Calculated properties

Calculations on nitrogen at the symmetric [-111] tilt boundary Σ7 (321) of fcc iridium (1.21 solute atoms/nm²) with RPBE (remark: the same calculation in r2SCAN missed its lab check) yield a segregation energy at the most stable site, relative to the most stable site in bulk Ir (negative = bound) of -1.00 eV.